the rhombohedral Ta<sub>6</sub>Ni<sub>7</sub>(10-11) surface (R-3m, no. 166) (thickness t = 4.1 Å) was studied in HISS, where its WF equals 4.1 eV.

Within vdW-DF, the rhombohedral FeIr<sub>2</sub>Pd(11-20) surface (R-3m, no. 166) (thickness t = 6.7 Å) is found to have a WF of 4.4 eV.